crystal	symmetry	case	method	hole conductivity effective mass (directional harmonic mean) [m_e]
ScGa2Al2N5	R3m	at 5 GPa	DFT-PBEsol	0.680